Calculated properties

r²SCAN predicts that Li at infinite dilution in Fe₃Ir₄ (I4/mmm) has a solution enthalpy ΔH_sol of lithium of -0.32 eV, a ΔH_sol(Li) at saturation of 0.39 eV and a Li solute misfit volume ΔV of -0.9 Å³. r²SCAN predicts that Li at infinite dilution in BCo₅Si₂ (I4/mcm) has a solution enthalpy ΔH_sol of lithium of -0.19 eV, a ΔH_sol(Li) at saturation of 0.24 eV and a Li solute misfit volume ΔV of -2.6 Å³. PBEsol predicts that Li at infinite dilution in C₂SiV₅ (I4/mcm) has a solution enthalpy ΔH_sol of lithium of 1.55 eV, a ΔH_sol(Li) at saturation of 1.55 eV and a Li solute misfit volume ΔV of -1.5 Å³. r²SCAN predicts that Li at infinite dilution in B₃Co₁₀Ge (Fm3̄m) has a solution enthalpy ΔH_sol of lithium of 0.11 eV, a ΔH_sol(Li) at saturation of 0.58 eV and a Li solute misfit volume ΔV of 2.0 Å³. r²SCAN gives Li at infinite dilution in N₆YZr₄ (Cmcm) a solution enthalpy ΔH_sol of lithium of -1.01 eV, a ΔH_sol(Li) at saturation of 0.11 eV and a Li solute misfit volume ΔV of -2.7 Å³. r²SCAN predicts that Li at infinite dilution in InNZr₃ (Cmcm) has a solution enthalpy ΔH_sol of lithium of 0.69 eV, a ΔH_sol(Li) at saturation of 0.73 eV and a Li solute misfit volume ΔV of -3.3 Å³. r²SCAN gives Li at infinite dilution in Hf₃N (R3̄c) a solution enthalpy ΔH_sol of lithium of 1.83 eV, a ΔH_sol(Li) at saturation of 1.83 eV and a Li solute misfit volume ΔV of -3.4 Å³. r²SCAN gives Li at infinite dilution in Ge₆₄Pt (R3̄m) a solution enthalpy ΔH_sol of lithium of -2.33 eV, a ΔH_sol(Li) at saturation of -1.26 eV and a Li solute misfit volume ΔV of -2.4 Å³. r²SCAN gives Li at infinite dilution in C₂Zr₃ (R3̄m) a solution enthalpy ΔH_sol of lithium of 2.18 eV, a ΔH_sol(Li) at saturation of 2.18 eV and a Li solute misfit volume ΔV of -1.5 Å³.